{"formula": "AlN", "case": "Si_Al-Zn_Al pair, charge +1, spin 1/2, about C1 symmetry, nucleus: Al with 4 N at 1.86 to 1.92 Å, 1.9 Å from the atom with the most spin", "xc": "HSE", "e²qQ/h of ²⁷Al [MHz]": -4.37, "nuclear quadrupole coupling asymmetry η": 0.66, "atomic spin population (Voronoi partitioning) [electrons]": -0.002, "local s-channel spin population (PAW-sphere projection) [electrons]": -0.003, "net p-electron spin within the atom's projector augmented-wave sphere [electrons]": -0.004, "N_d↑ − N_d↓ in the atom's PAW sphere [electrons]": 0.004}